compound  symmetry  functional  remark  ΔE (vs. P2/c phase) [meV per atom]
ordered Hf$_{0.5}$Ti$_{0.5}$Te$_{2}$  P2/m, monoclinic  HSE12s  doubtful: it includes the strain energy of another functional's geometry  1.76